DFT results

| Formula | Space group | Case | Method | Remark | As 3d binding energy shift with respect to the pristine bulk [eV] |
|---|---|---|---|---|---|
| zinc-blende GaAs | No. 216 | Ge dopant on an As site (Ge_As), charge -1, atom: As with 4 Ga at 2.44 to 2.47 Å, 4.0 Å from the defect | PBEsol ΔSCF on r²SCAN geometries | such values missed their lab check; one k-point can split like atoms by about 0.3 eV | -0.26 |